Q: What does PBE+D3 give for Na3Li5Se4 [P-43m] (remark: doubtful: it includes the strain energy of another functional's geometry)?
A: The Li₂Se–Na₂Se mixing energy (Fm3̄m endmembers as reference) is 59.38 meV/atom.